Within PET-OMAD-S (machine-learned potential), Mo3AlC2 MAX phase (+2.4% biaxial strain in the (0001) plane) is found to have an elastic strain energy of 11.15 meV atom⁻¹ and a direction-averaged in-plane stress σ_ip (positive for tension) of 5.917 GPa.

Within PET-OMat-S (machine-learned potential), trigonal ScYAl2O6 [P-3m1, trigonal] (-2% biaxial strain in the (0001) plane) is found to have an elastic strain energy of 7.596 meV atom⁻¹ and a direction-averaged in-plane stress σ_ip (positive for tension) of -5.549 GPa.

Within EAM (force field), orthorhombic Ti3Al5 [Pmmm, orthorhombic] (+1% uniaxial strain along [100]) is found to have an elastic strain energy of 0.612 meV atom⁻¹ and an axial stress under uniaxial loading (tensile positive) of 1.177 GPa.

MgCdSn2O6 [R3] (+5.4% shear strain between [11-20] and [0001]) was studied in DFT-PBE, where its elastic strain energy equals 4.915 meV atom⁻¹ and its shear stress τ equals 2.272 GPa.

orthorhombic PdNi6 [Immm, orthorhombic] (+1.6% biaxial strain in the (010) plane, other dimensions held) was studied in MEAM (force field), where its elastic strain energy equals 7.208 meV atom⁻¹ and its direction-averaged in-plane stress σ_ip (positive for tension) equals 5.980 GPa.

trigonal selenium (-1.5% uniaxial strain along [11-20]) was studied in PBEsol+D3(BJ) (remark: doubtful: it relaxed to a cell whose proportions differ from the given one's by over 8%), where its elastic strain energy equals 0.844 meV atom⁻¹ and its axial stress under uniaxial loading (tensile positive) equals -0.635 GPa.

Within DFT-PBEsol, orthorhombic ordered Ge0.5Si0.5O2 [Cmmm, orthorhombic] (+2% uniaxial strain along [100], other dimensions held) is found to have an elastic strain energy of 5.336 meV atom⁻¹ and an axial stress under uniaxial loading (tensile positive) of 10.27 GPa.

hexagonal Ba2Cu2PSb [P-6m2, hexagonal] (+2% biaxial strain in the (0001) plane) was studied in DFT-PBEsol, where its elastic strain energy equals 6.295 meV atom⁻¹ and its direction-averaged in-plane stress σ_ip (positive for tension) equals 1.935 GPa.

Within Stillinger-Weber (force field), trigonal ordered Cd0.8Hg0.2Se [P3m1, trigonal] (+2.4% biaxial strain in the (0001) plane) is found to have an elastic strain energy of 10.37 meV atom⁻¹ and a direction-averaged in-plane stress σ_ip (positive for tension) of 2.423 GPa.

Within PET-MAD-S 1.6 (machine-learned potential), monoclinic CdZnW2O8 [P2, monoclinic] (+1.6% biaxial strain in the (100) plane) is found to have an elastic strain energy of 3.668 meV atom⁻¹ and a direction-averaged in-plane stress σ_ip (positive for tension) of 3.084 GPa.

anatase hafnia [I4_1/amd, tetragonal] (-1% biaxial strain in the (001) plane) was studied in MACE-MPA-0+D3(BJ) (machine-learned potential), where its elastic strain energy equals 2.267 meV atom⁻¹ and its direction-averaged in-plane stress σ_ip (positive for tension) equals -2.577 GPa.

monoclinic Ta2W3Ge5Si5 [Cm, monoclinic] (-3.6% uniaxial strain along [010], other dimensions held) was studied in PET-OMAD-S (machine-learned potential), where its elastic strain energy equals 24.70 meV atom⁻¹ and its axial stress under uniaxial loading (tensile positive) equals -15.99 GPa.

Within PET-OMat-S (machine-learned potential), V3Fe3Sn2 [P-6m2] (+1.5% uniaxial strain along [0001]) is found to have an elastic strain energy of 2.406 meV atom⁻¹ and an axial stress under uniaxial loading (tensile positive) of 3.413 GPa.

Sb2Se3 [Pnma] (+3% uniaxial strain along [010], other dimensions held) was studied in PBE+D3(BJ), where its elastic strain energy equals 5.519 meV atom⁻¹ and its axial stress under uniaxial loading (tensile positive) equals 2.222 GPa.

tetragonal BaFe2S4 [I4/m, tetragonal] (-1.5% uniaxial strain along [001]) was studied in MACE-MPA-0 (machine-learned potential), where its elastic strain energy equals 1.514 meV atom⁻¹ and its axial stress under uniaxial loading (tensile positive) equals -1.602 GPa.

cubic Mg7Ta [Fm-3m, cubic] (+1% uniaxial strain along [001]) was studied in MACE-MPA-0 (machine-learned potential), where its elastic strain energy equals 0.185 meV atom⁻¹ and its axial stress under uniaxial loading (tensile positive) equals 0.289 GPa.